{"compound": "RbTl3Pa2Se6", "space_group": "C2/m", "method": "r2SCAN+rVV10", "rubidium 4p occupation number per atom": 6.0, "occupied Rb 4p band center relative to the valence band maximum [eV]": -11.21, "thallium 6s occupation number per atom": 1.9, "occupied Tl 6s band center relative to the valence band maximum [eV]": -5.43, "thallium 6p occupation number per atom": 0.9, "protactinium 6d occupation number per atom": 2.4}
{"compound": "SnIrEr", "space_group": "P-62m", "method": "DFT-r2SCAN", "tin 5p occupation number per atom": 2.8, "barycentre of the filled part of the Sn 5p band referenced to the Fermi energy [eV]": -3.24}
{"compound": "C10H14Cl2N2O2Pd", "space_group": "P-1", "method": "r2SCAN+rVV10", "carbon 2p occupation number per atom": 2.8, "occupied C 2p band center relative to the valence band maximum [eV]": -4.83, "oxygen 2p occupation number per atom": 4.0, "occupied O 2p band center relative to the valence band maximum [eV]": -5.71, "chlorine 3p occupation number per atom": 5.5, "occupied Cl 3p band center relative to the valence band maximum [eV]": -1.61}
{"compound": "IrNi3La4", "space_group": "Pmm2", "method": "DFT-r2SCAN", "lanthanum 5d occupation number per atom": 2.3, "barycentre of the filled part of the La 5d band referenced to the Fermi energy [eV]": -2.17, "lanthanum 4f occupation number per atom": 0.2, "barycentre of the filled part of the La 4f band referenced to the Fermi energy [eV]": -1.69, "nickel 3d occupation number per atom": 8.9, "barycentre of the filled part of the Ni 3d band referenced to the Fermi energy [eV]": -1.74}
{"compound": "Sc4SiAsTe2", "space_group": "P2/m", "method": "DFT-r2SCAN", "arsenic 4p occupation number per atom": 4.1, "barycentre of the filled part of the As 4p band referenced to the Fermi energy [eV]": -3.26, "tellurium 5s occupation number per atom": 1.7, "barycentre of the filled part of the Te 5s band referenced to the Fermi energy [eV]": -12.24, "tellurium 5p occupation number per atom": 4.7, "barycentre of the filled part of the Te 5p band referenced to the Fermi energy [eV]": -3.85}
{"compound": "Ga7AgLa2", "space_group": "P4mm", "method": "DFT-r2SCAN", "gallium 4s occupation number per atom": 1.1, "barycentre of the filled part of the Ga 4s band referenced to the Fermi energy [eV]": -6.75, "gallium 4p occupation number per atom": 2.1, "barycentre of the filled part of the Ga 4p band referenced to the Fermi energy [eV]": -3.55}
{"compound": "BaYMg17", "space_group": "R3m", "method": "DFT-r2SCAN", "barium 5p occupation number per atom": 6.0, "barycentre of the filled part of the Ba 5p band referenced to the Fermi energy [eV]": -13.69, "yttrium 4d occupation number per atom": 2.7, "barycentre of the filled part of the Y 4d band referenced to the Fermi energy [eV]": -1.06}
{"compound": "Co6MgSbAs3", "space_group": "P-6m2", "method": "DFT-r2SCAN", "cobalt 3d occupation number per atom": 8.0, "barycentre of the filled part of the Co 3d band referenced to the Fermi energy [eV]": -1.97, "antimony 5s occupation number per atom": 1.5, "barycentre of the filled part of the Sb 5s band referenced to the Fermi energy [eV]": -11.10, "antimony 5p occupation number per atom": 3.7, "barycentre of the filled part of the Sb 5p band referenced to the Fermi energy [eV]": -4.99}
{"compound": "Mo12Al3Si", "space_group": "Pmmm", "method": "DFT-r2SCAN", "molybdenum 4d occupation number per atom": 5.3, "barycentre of the filled part of the Mo 4d band referenced to the Fermi energy [eV]": -2.79, "aluminum 3p occupation number per atom": 2.2, "barycentre of the filled part of the Al 3p band referenced to the Fermi energy [eV]": -3.29, "silicon 3p occupation number per atom": 2.8, "barycentre of the filled part of the Si 3p band referenced to the Fermi energy [eV]": -4.24}
{"compound": "RbTiO5As", "space_group": "Pna2_1", "method": "DFT-r2SCAN", "rubidium 4p occupation number per atom": 6.0, "occupied Rb 4p band center relative to the valence band maximum [eV]": -8.20, "titanium 3d occupation number per atom": 1.9, "occupied Ti 3d band center relative to the valence band maximum [eV]": -2.67, "arsenic 4s occupation number per atom": 0.5, "occupied As 4s band center relative to the valence band maximum [eV]": -8.10}
{"compound": "CsNO3", "space_group": "P31", "method": "DFT-r2SCAN", "cesium 5p occupation number per atom": 6.0, "occupied Cs 5p band center relative to the valence band maximum [eV]": -6.12, "nitrogen 2p occupation number per atom": 1.8, "occupied N 2p band center relative to the valence band maximum [eV]": -7.66, "oxygen 2p occupation number per atom": 4.5, "occupied O 2p band center relative to the valence band maximum [eV]": -2.93}
{"compound": "Cu4Zr3Si2", "space_group": "P-62m", "method": "DFT-r2SCAN", "zirconium 4d occupation number per atom": 3.3, "barycentre of the filled part of the Zr 4d band referenced to the Fermi energy [eV]": -2.47, "copper 3d occupation number per atom": 9.7, "barycentre of the filled part of the Cu 3d band referenced to the Fermi energy [eV]": -3.47, "silicon 3p occupation number per atom": 3.2, "barycentre of the filled part of the Si 3p band referenced to the Fermi energy [eV]": -3.31}
{"compound": "K(NH3)2NH2", "space_group": "C2221", "method": "r2SCAN+rVV10", "potassium 3p occupation number per atom": 6.0, "occupied K 3p band center relative to the valence band maximum [eV]": -12.81, "nitrogen 2p occupation number per atom": 4.4, "occupied N 2p band center relative to the valence band maximum [eV]": -4.34, "hydrogen 1s occupation number per atom": 0.5, "occupied H 1s band center relative to the valence band maximum [eV]": -6.81}
{"compound": "LaCo2Si", "space_group": "P63/mmc", "method": "DFT-r2SCAN", "silicon 3p occupation number per atom": 3.2, "barycentre of the filled part of the Si 3p band referenced to the Fermi energy [eV]": -3.58}
{"compound": "TlPaB2O6", "space_group": "C2/c", "method": "DFT-r2SCAN", "thallium 6s occupation number per atom": 1.9, "occupied Tl 6s band center relative to the valence band maximum [eV]": -2.08, "thallium 6p occupation number per atom": 0.4, "occupied Tl 6p band center relative to the valence band maximum [eV]": -2.43, "protactinium 6d occupation number per atom": 1.6, "occupied Pa 6d band center relative to the valence band maximum [eV]": -3.67}
{"compound": "PaLa3Cs4Se8", "space_group": "R-3m", "method": "r2SCAN+rVV10", "cesium 5p occupation number per atom": 6.0, "barycentre of the filled part of the Cs 5p band referenced to the Fermi energy [eV]": -10.38, "lanthanum 5d occupation number per atom": 1.8, "lanthanum 4f occupation number per atom": 0.2, "barycentre of the filled part of the La 4f band referenced to the Fermi energy [eV]": -3.11, "protactinium 6d occupation number per atom": 2.2}
{"compound": "InCu4", "space_group": "I4/m", "method": "DFT-r2SCAN", "copper 3d occupation number per atom": 9.8, "barycentre of the filled part of the Cu 3d band referenced to the Fermi energy [eV]": -3.17, "indium 5s occupation number per atom": 1.3, "barycentre of the filled part of the In 5s band referenced to the Fermi energy [eV]": -6.55, "indium 5p occupation number per atom": 2.8, "barycentre of the filled part of the In 5p band referenced to the Fermi energy [eV]": -3.85}
{"compound": "Ir4La2Ge3Sb", "space_group": "P-4m2", "method": "DFT-r2SCAN", "lanthanum 5d occupation number per atom": 2.1, "barycentre of the filled part of the La 5d band referenced to the Fermi energy [eV]": -2.90, "lanthanum 4f occupation number per atom": 0.2, "barycentre of the filled part of the La 4f band referenced to the Fermi energy [eV]": -2.03, "iridium 5d occupation number per atom": 8.1, "barycentre of the filled part of the Ir 5d band referenced to the Fermi energy [eV]": -3.03}
{"compound": "Zn3RhLa", "space_group": "P2_1/m", "method": "DFT-r2SCAN", "zinc 3d occupation number per atom": 10, "barycentre of the filled part of the Zn 3d band referenced to the Fermi energy [eV]": -7.43}
{"compound": "Zn2Au8Sb", "space_group": "C2/m", "method": "DFT-r2SCAN", "gold 5d occupation number per atom": 9.8, "barycentre of the filled part of the Au 5d band referenced to the Fermi energy [eV]": -4.61, "zinc 3d occupation number per atom": 10, "barycentre of the filled part of the Zn 3d band referenced to the Fermi energy [eV]": -7.74, "antimony 5s occupation number per atom": 1.9, "barycentre of the filled part of the Sb 5s band referenced to the Fermi energy [eV]": -9.36}
{"compound": "La8CoAl2", "space_group": "C2/m", "method": "DFT-r2SCAN", "aluminum 3p occupation number per atom": 2.1, "barycentre of the filled part of the Al 3p band referenced to the Fermi energy [eV]": -1.29}
{"compound": "Al3Ni2Ti", "space_group": "P4/mmm", "method": "DFT-r2SCAN", "titanium 3d occupation number per atom": 3.0, "barycentre of the filled part of the Ti 3d band referenced to the Fermi energy [eV]": -1.35, "nickel 3d occupation number per atom": 9.0, "barycentre of the filled part of the Ni 3d band referenced to the Fermi energy [eV]": -2.37, "aluminum 3p occupation number per atom": 2.4, "barycentre of the filled part of the Al 3p band referenced to the Fermi energy [eV]": -3.99}
{"compound": "Mn5Ge3", "space_group": "P6_3/mcm", "method": "DFT-r2SCAN", "manganese 3d occupation number per atom": 5.8, "barycentre of the filled part of the Mn 3d band referenced to the Fermi energy [eV]": -2.59, "germanium 4s occupation number per atom": 1.5, "barycentre of the filled part of the Ge 4s band referenced to the Fermi energy [eV]": -9.74, "germanium 4p occupation number per atom": 3.3, "barycentre of the filled part of the Ge 4p band referenced to the Fermi energy [eV]": -4.12}
{"compound": "Sc4PTe2Se", "space_group": "P2/m", "method": "DFT-r2SCAN", "tellurium 5p occupation number per atom": 4.7, "barycentre of the filled part of the Te 5p band referenced to the Fermi energy [eV]": -3.96, "selenium 4p occupation number per atom": 4.7, "barycentre of the filled part of the Se 4p band referenced to the Fermi energy [eV]": -5.17}